Simulation summary

Calculations on CH₃CH₂C(O)CHCCC on the (211) surface of iridium with r2SCAN+rVV10//rev-vdW-DF2 (remark: the same calculation in rev-vdW-DF2 missed its lab check) yield a formation energy (against CH4(g), H2O(g) and H2(g)) of 7.19 eV.
With rev-vdW-DF2, we obtain for HCO adsorbed on Ru(10-15) precovered with 0.6 cymene per nm² (1.69 nm² cell, cymene: p-cymene) (remark: this method missed its lab check on clean surfaces; the search may have missed a lower arrangement of the layer) a formation energy (against CH4(g), H2O(g) and H2(g)) of 0.63 eV.
With rev-vdW-DF2, we obtain for O adatom on Si-terminated Mo₅Si₃(110) (remark: this method missed its lab check) a formation energy (against H2O(g) and H2(g)) of -1.19 eV.
Calculations on RhCl adsorbed on I-precovered Rh(111) with 4.0 I atoms per nm² (surface cell area 1.01 nm²) with RPBE//rev-vdW-DF2 (remark: the same calculation in rev-vdW-DF2 missed its lab check on clean surfaces) yield a formation energy (against Rh(s), HCl(g) and H2(g)) of 0.58 eV and a change in adsorption energy from the clean surface (positive if weaker) of 0.04 eV.
With HSE06, we obtain for interstitial H near the interface of GeO2 on Ge(001) (0.8 Å into the amorphous GeO2 from interface 1, bonded to 1 O at charge +1, bonded to 1 O at charge -1, Fermi level at the VBM of Ge, against H2 molecules) (remark: one site in one model; includes a wider rearrangement of the stack; the H stays a proton, with its electrons on the stack's own atoms; not checked against measurements) a formation energy (charge -1) of 1.22 eV.
With r2SCAN, we obtain for interstitial hydrogen in amorphous indium zinc oxide (In:Zn = 1:1) (average over sites, Fermi energy at the conduction band bottom, with respect to ½H₂) (remark: a learned potential made the glass; not checked against measurements; some of its traps are shallow in r2SCAN, and may ionise in a larger cell) a formation energy (charge -1) of 0.98 eV and a formation energy (charge -1, counting only the hydride at -1) of 1.45 eV.
With HISS, we obtain for one H2O molecule incorporated in a-Ga₂O₃ (intact or as two OH groups) (at a site beside a void where it rests at charge 0 as two hydroxyls, with O bonded to Ga at 1.90 Å, Ga at 1.97 Å, and O bonded to Ga at 1.91 Å, Ga at 2.02 Å, Fermi level at the conduction band minimum, against water vapour) (remark: a learned potential made the glass; not checked against measurements, and a related check on crystals missed; without dispersion; one site in one model) a formation energy (charge 0) of -0.71 eV.
Calculations on B adsorbed on the Al-terminated γ-TiAl(110) surface with optB88-vdW//rev-vdW-DF2 (remark: the same calculation in rev-vdW-DF2 missed its lab check) yield a formation energy (against BH3(g) and H2(g)) of -0.32 eV.
With r2SCAN+rVV10//rev-vdW-DF2, we obtain for CH₂N adsorbed at the (011) face of PtSi with Si termination (axis convention b < a < c) (remark: the same calculation in rev-vdW-DF2 missed its lab check) a formation energy (against CH4(g), NH3(g) and H2(g)) of 1.37 eV.
Calculations on Al(acac) adsorbed on Al/Co-terminated CoAl(110) (acac: acetylacetonate) with rev-vdW-DF2 (remark: this method missed its lab check) yield a formation energy (against Al(s), CH4(g), H2O(g) and H2(g)) of 2.04 eV.
Calculations on Ru adatom on Al-terminated RuAl(100) with RPBE//rev-vdW-DF2 (remark: the same calculation in rev-vdW-DF2 missed its lab check) yield a formation energy (against Ru(s)) of 1.11 eV.
With optB88-vdW//rev-vdW-DF2, we obtain for adsorbed cyclo[CCH₂CH₂CHCHCH₂CH₂CH] on the Al-terminated θ-CuAl₂(001) surface (remark: the same calculation in rev-vdW-DF2 missed its lab check) a formation energy (against CH4(g) and H2(g)) of 6.99 eV.
Calculations on nitrogen vacancy near the interface of (0001)-oriented GaN with Al₂O₃ (1.5 Å into the GaN from interface 1, the Ga face, (0001), of GaN against Al2O3, at a site bonded to 4 Ga, Fermi level at the VBM of GaN, against N2 molecules) with HISS (remark: one site in one model; not checked against measurements) yield a formation energy (charge 0) of 4.52 eV and a formation energy (charge -1) of 7.76 eV.
Calculations on N_O in a-InGaZnO₄ (cooling rate 270 K/ps) (O site with d(O–Ga) = 1.84 Å, d(O–Zn) = 2.05, 2.18 Å and d(O–In) = 2.14 Å in the defect-free cell, εF at CBM, μ = ½E(N₂) and ½E(O₂)) with r2SCAN (remark: a learned potential made the glass; not checked against measurements, and a related check on crystals missed; a single hole may be bound too weakly; one site in one model) yield a formation energy (charge 0) of 4.77 eV.
With DD-PBE0, we obtain for N-doped amorphous In-Ga-O (one N_O, In:Ga = 1:2) (O site, d(O–Ga) = 1.84, 1.88 Å and d(O–In) = 2.17 Å in the pristine structure, EF = E_CBM, chemical potentials from ½N₂ and ½O₂) (remark: a learned potential made the glass; not checked against measurements, and a related check on crystals missed; one site in one model) a formation energy (charge -1) of 3.43 eV.
With r2SCAN, we obtain for a-Al₂O₃/a-InGaZn₄O₇ interface with a nearby oxygen vacancy (5.1 Å from interface 2 in a-Al₂O₃, coordinated by 3 Al, EF at the a-InGaZn₄O₇ VBM, chemical potential referenced to O₂ molecules) (remark: one site in one model; not checked against measurements) a formation energy (charge +1) of 3.48 eV and a formation energy (charge 0) of 6.13 eV.